Calculated properties

We ran DFT (r2SCAN) on the (20-21) trigonal Rb2BaPb2UO9 surface (P-3c1) (remark: perhaps lowered by a distortion) and found that its surface energy is 0.9 J/m².